First-principles data

Within WC, the (010) surface of monoclinic ZrO2 [P21/c] (5.2 Å film) is found to have an ionization potential of 3.53 eV.
Within revPBE, the (110) face of chalcopyrite CuGaS2 (film 5.7 angstroms in thickness) is found to have an ionization potential of 5.40 eV.
The (010) face of ordered Sc0.6Al0.4N [Immm, #71] (film 8.8 angstroms in thickness) was studied in DFT-PBEsol, where its ionization potential equals 3.89 eV.
The (0001) surface of beta-Si3N4 [P63/m] (4.3 Å film) was studied in PBEsol+D3(BJ), where its ionization potential equals 5.79 eV.
A sheet of AlN was studied in DFT (r2SCAN), where its ionization potential equals 5.56 eV.
Within PBE+D3(BJ), a sheet of ClCu [P42/ncm, #138] (4L) is found to have an ionization potential of 5.77 eV.
A sheet of HfZrS2Se2 was studied in hybrid DFT (HSE06), where its ionization potential equals 6.40 eV.
The (010) face of AgInS2 [Pna21, #33] (film 8.2 angstroms in thickness) was studied in DFT (r2SCAN), where its ionization potential equals 6.10 eV.
A sheet of I3Sb was studied in SCAN, where its ionization potential equals 6.30 eV.
Within DFT-PBEsol, the (110) surface of Rb2SiF6 [Fm-3m] (12.2 Å film) is found to have an ionization potential of 8.00 eV.
The (010) surface of Ca2CuO3 [Immm] (7.6 Å film) was studied in DFT-PBEsol, where its ionization potential equals 4.09 eV.
A sheet of W2SSe3 [C2/m] (1 layer) was studied in PBE+D3(BJ) (remark: doubtful), where its ionization potential equals 5.03 eV.